First-principles data

tetragonal Zr₂Pt₂GaBi (110) surface (I-42d), 6.7 Å thick layer by DFT-HSE06 -> theoretical band gap 0.00 eV
orthorhombic LaYSc₂O₆ (010) surface (Pmn2₁), 11.5 Å thick layer by r2SCAN+D3(BJ)-ATM -> theoretical band gap 4.08 eV
Hg3STe2 (I-4m2), (100) surface, 6.7 Å film by DFT-HSE06 -> theoretical band gap 1.14 eV
WAgCu, film with its surfaces parallel to the (100) planes, approximately 11 Å thick by DFT-HSE06 -> theoretical band gap 0.00 eV
hexagonal CaPtGa (11-20) surface (P-6m2), 10.7 Å thick layer by r2SCAN+SOC -> theoretical band gap 0.00 eV
U4O8Br3Cl, sheet by DFT-r2SCAN -> theoretical band gap 0.37 eV
monoclinic Cu₄Co₂SiGeO₁₀ (Cm) by DFT-HSE06 (remark: doubtful) -> theoretical band gap 1.20 eV
rhombohedral SrAu₂Cu (10-10) surface (R-3m), 6.4 Å thick layer by DFT-HSE06 -> theoretical band gap 0.00 eV